[rev-vdW-DF2//r2SCAN+rVV10] EtSH adsorbed on hydroxylated α-Al2O3(0001), with 5.1 terminal OH and 5.1 bridging OH per nm², coverage 0.73 per nm², intact (remark: not checked against measurements): adsorption energy (negative if bound) = -0.60 eV
[rev-vdW-DF2] SiH2I2 adsorbed on Co/Si-terminated CoSi(100) precovered with 4.3 PF3 per nm², 1.17 nm² cell (remark: this method missed its lab check on clean surfaces): adsorption energy (negative if bound) = -0.92 eV
[r2SCAN+rVV10] isolated Co adatom on 2 ML of pseudomorphic Rh on Cu(111) (remark: probably depends on the cell's size; the slab's magnetism may be an artefact; the added element's arrangement is assumed): energy change on exchange with a surface atom = 0.010 eV
[DFT (PBEsol)] single Sn atom adsorbed at an A-type, square-microfaceted step of Pd(111) (remark: the same calculation in r2SCAN+rVV10 missed its lab check on barriers): hopping barrier on the upper terrace = 0.121 eV, hopping barrier along the step's foot = 0.421 eV, barrier for descending the step by a hop, from its upper edge = 0.619 eV, Ehrlich-Schwoebel barrier by a hop (descent saddle less terrace saddle) = 0.635 eV, barrier for descending the step by exchange, from its upper edge = 0.311 eV, Ehrlich-Schwoebel barrier by exchange (descent saddle less terrace saddle) = 0.327 eV
[PBEsol (partly with r2SCAN force constants) + T-matrix] zincblende Ge0.5Si0.5, Pb-on-Si substitution (Pb_Si), ordered host, defect in charge state 0 (remark: not checked against measurements; the real, disordered material conducts heat much less well): lowest resonant phonon-scattering frequency (sharp or broad, from the scattering phase shifts) = 1.5 THz
[HSE06 on r2SCAN geometries] amorphous In-Ga oxide (In:Ga = 2:1), In atom (bonded to 7 O; to 6 O without the defect; 3.66 Å from the defect) at interstitial H (charge -1; as a hydroxyl; nearest metals Ga at 2.5 Å, In at 2.7 Å, In at 2.8 Å, In at 3.0 Å and In at 3.1 Å) (remark: such values missed their lab check, which had only other elements; a learned potential made the glass; it may ionize in a larger cell; metals trap two of the electrons, and in HSE06 such forms are almost never as stable as charge +1; includes a lasting rearrangement of the glass): quadrupole coupling C_Q of ¹¹⁵In = 165 MHz
[rev-vdW-DF2] supported Mn_3 cluster on bare InP(110), most favorable adsorption geometry found, cluster unreacted with the surface (remark: the same calculation in r2SCAN+rVV10 missed its lab check; an atom lies within the surface; rests on an intact structure that is metastable against reacting with the surface; the flat form isn't level): binding energy per atom against free atoms (positive if bound) = 2.93 eV
[DFT-LDA] bilayer of GaSe-type GaInS2 (S-In-Ga-S from the bottom) on GaSe sliding from AbbA BccB to AbbA CaaC stacking, sites labeled bottom to top, uppercase for anions and lowercase for cations, strained to the same lattice parameter (remark: not checked against measurements): lattice constant = 3.684 Å, change in the electrostatic potential step (vacuum above minus below) = 32.9 mV, switchable 2D polarization (half the magnitude of the change in the vertical dipole per area) = 0.146 pC/m, sliding barrier (out of AbbA CaaC stacking) = 15.99 meV per unit cell, sliding barrier per area (out of AbbA CaaC stacking) = 1.360 meV/Å², sliding barrier (out of AbbA BccB stacking) = 13.57 meV per unit cell